Simulation summary

* hydroxyl-covered wurtzite-type ZnO(0001) bearing 5.6 bridge-bonded OH groups per square nanometer, surface O atom (bonded to 2 H and Zn; donating 2 H bonds to O; 0.6 Å above the adsorbate-free surface's top heavy atom) beside reacted Si2Cl6 (split into Cl5Si2 (on O) and Cl (on Zn)), areal coverage of 0.92 per square nanometer: r2SCAN ΔSCF on r2SCAN+rVV10 geometries (remark: its lab check passed, but had no case like this; the slab has an unscreened polarization field; other products may be lower) final-state relaxation term in BE(O 1s) − BE(substrate O 1s) 1.76 eV